crystal & case & method & remark & O–Ga bond length [Å] & O–In bond length [Å] \\
\hline
bare amorphous InGaZnO4 & surface O atom (bonded to Ga and In; level with the surface's top heavy atom; one of 2 alike) & r²SCAN+rVV10 & one small patch, and a learned potential made the glass & 1.78 & 2.00 \\